Calculated properties

Crystal & System & Method & Remark & Lowest Hirshfeld spin population on any one OMe ligand & Maximum Hirshfeld spin population on a single methoxide ligand \\
\hline
gaseous Zr(SiMe3)(OMe)3⁻ & doublet, anion of: trimethoxo(trimethylsilyl)zirconium & ωB97X-D3(BJ) & the ion is at best metastable & 0.03 & 0.05 \\